First-principles data

crystal, space group, method, c44 [GPa], highest Γ-point phonon frequency of the simulation cell [cm^-1], Voigt-Reuss-Hill Poisson ratio ν_VRH, polycrystalline longitudinal sound velocity [km/s], S-wave velocity of the polycrystalline material [km/s], θ_D^el [K]
trigonal TiNa2F6, "P-31m, no. 162", PBEsol, 31.23, 589.9, 0.268, 5.097, 2.870, 404.4